DFT results

maricite-type AgMnVO4, (010) surface plane, on: anion; r2SCAN+U; adsorption energy of H on an anion -0.28 eV
Tb2Zn2Ga3 (Cmcm); r2SCAN; mean energy of a set of vacancies 1.66 eV
Ni5RhIn3Pb3 (Pmm2), (100) surface; the study of adsorption in BEEF-vdW (on RPBE's structures); spread of the adsorption energy of H over BEEF-vdW's ensemble 0.10 eV
MgHg2CdS4 (#121), Co interstitial; r2SCAN+rVV10, against HSE06's band edges; defect's deepest level, from the nearer band edge 0.28 eV